With r2SCAN, we obtain for Au1 In1 La1 Pd1 (R3m) a density of states N(E) averaged over approximately E_F ± 0.2 eV of 0.607 states/eV per atom, a mean Fermi speed of 5.392 10⁵ m/s, a Drude plasma energy ħω_p averaged over directions of 5.048 eV, an unscreened plasma energy in the basal plane of 5.608 eV, a c-axis unscreened plasma energy of 3.682 eV and a directionally averaged resistivity–mean free path product of 13.01 10⁻¹⁶ Ω m².
With LDA, we obtain for cubic TiS2 (Fd-3m) (+6.75% shear strain between [110] and [001]) a calculated energy gap of 0.00 eV. In the lab, unstrained TiS2 (CdI2 type, P-3m1) shows a band gap of 0.3 eV (single crystal).